{"compound": "diffusion of the interstitial H along the Σ5 (210)[001] symmetric tilt grain boundary in CsCl-type NiAl", "method": "PBEsol", "remark": "not checked against measurements", "segregation energy relative to the same defect in bulk NiAl (negative = favourable) [eV]": -0.66}